* K3RbPd2H4 in Amm2: DFT (PBEsol) (remark: doubtful) average high-frequency dielectric constant 5.780, directionally averaged long-wavelength refractive index 2.404
* Ta2O5 in Cmmm: DFT-LDA average high-frequency dielectric constant 5.550, directionally averaged long-wavelength refractive index 2.356 [experiment: Ta2O5 (phase not stated): electronic permittivity 4.84 (from refractive index squared), refractive index 2.28 (at 400 nm)]
* ScInW2N6 in Pm: r2SCAN meta-GGA average high-frequency dielectric constant 7.428, directionally averaged long-wavelength refractive index 2.725
* CsAlS2 in Ama2: r2SCAN meta-GGA average high-frequency dielectric constant 2.995, directionally averaged long-wavelength refractive index 1.731
* KNa2P in Fm-3m: DFT (PBEsol) (remark: doubtful) average high-frequency dielectric constant 7.096, directionally averaged long-wavelength refractive index 2.664
* In2O3 in Pbcn, +0.75% [010] uniaxial strain: DFT (PBEsol) (remark: doubtful) average high-frequency dielectric constant 5.455, directionally averaged long-wavelength refractive index 2.336 [experiment: unstrained In2O3 (Ia-3): refractive index 2.1; unstrained In2O3 (bixbyite, Ia-3): electronic permittivity 4.6]
* CaGaAsO in P63mc, keeping the CaAlAsO lattice: DFT (PBEsol) (remark: doubtful: two programs disagree under PBEsol) average high-frequency dielectric constant 7.977, directionally averaged long-wavelength refractive index 2.824, extraordinary minus ordinary refractive index -0.667
* CdMg2Te3 in Imm2: r2SCAN meta-GGA average high-frequency dielectric constant 5.644, directionally averaged long-wavelength refractive index 2.376